DFT results

[HSE06] a Si dangling bond (backed by three C) near the interface of SiO2 on the polar faces of 4H-SiC, 0.8 Å into the 4H-SiC from interface 1, the Si face, (0001), of 4H-SiC against SiO2, total charge +1, reaction: Si-H → H in one of that atom's back bonds (remark: one path at one site in one model; this method missed its lab check): energy of the transition state relative to the neutral passivated site alone and a hole at the valence edge of 4H-SiC = 1.84 eV, energy of the final state relative to the neutral passivated site alone and a hole at the valence edge of 4H-SiC = 1.76 eV